Calculated properties

Q: What does DD-PBE0 + transition-state theory with r²SCAN prefactors give for H_i in a-In-Sn-Zn-O (In:Sn:Zn = 4:1:1) (remark: a learned potential made the glass; the activation energy is too high, to judge by measurements on In-Ga-Zn oxides)?
A: The standard deviation among samples of the activation energy of the defect diffusivity D, charge +1, 100 to 400 °C is 0.10 eV.

Q: What does HSE06 (relaxed in HSE06) + transition-state theory with r²SCAN prefactors give for H_i in amorphous InGaZnO₄ generated with a cooling rate of 270 K/ps (remark: a learned potential made the glass; the activation energy is too high, to judge by measurements)?
A: The standard deviation among samples of the activation energy of the defect diffusivity D, charge +1, 100 to 400 °C is 0.24 eV.

Task: estimate the DD-PBE0 + transition-state theory with r²SCAN prefactors result for interstitial H in amorphous In-Ga-Zn oxide (In:Ga:Zn = 1:3:2) (remark: a learned potential made the glass; the activation energy is too high, to judge by measurements).
Answer: standard deviation among samples of the activation energy of the defect diffusivity D, charge +1, 100 to 400 °C 0.16 eV

Q: What does HSE06 + transition-state theory with r²SCAN prefactors give for H_i in a-In-Ga-Zn-O (In:Ga:Zn = 2:1:1) (remark: a learned potential made the glass; the activation energy is too high, to judge by measurements)?
A: The standard deviation among samples of the activation energy of the defect diffusivity D, charge +1, 100 to 400 °C is 0.19 eV.

Task: estimate the HISS + transition-state theory with r²SCAN prefactors result for an O vacancy in amorphous In-Ga-Zn oxide (In:Ga:Zn = 3:1:1) (remark: a learned potential made the glass; not checked against measurements).
Answer: standard deviation among samples of the activation energy of the defect diffusivity D, charge +2, 100 to 400 °C 0.27 eV

Task: estimate the HISS + transition-state theory with r²SCAN prefactors result for interstitial hydrogen in amorphous indium silicon oxide (In:Si = 14:1) (remark: a learned potential made the glass; the activation energy is too high, to judge by measurements on In-Ga-Zn oxides).
Answer: standard deviation among samples of the activation energy of the defect diffusivity D, charge +1, 100 to 400 °C 0.15 eV

Task: estimate the r²SCAN + transition-state theory result for interstitial hydrogen in amorphous indium tin oxide (In:Sn = 5:1) (remark: a learned potential made the glass; the activation energy is too high, to judge by measurements on In-Ga-Zn oxides).
Answer: standard deviation among samples of the activation energy of the defect diffusivity D, charge +1, 100 to 400 °C 0.12 eV

Task: estimate the HSE06 (relaxed in HSE06) + transition-state theory with r²SCAN prefactors result for H_i in a-In-Hf-Zn-O (In:Hf:Zn = 3:1:2) (remark: a learned potential made the glass; the activation energy is too high, to judge by measurements on In-Ga-Zn oxides).
Answer: standard deviation among samples of the activation energy of the defect diffusivity D, charge +1, 100 to 400 °C 0.20 eV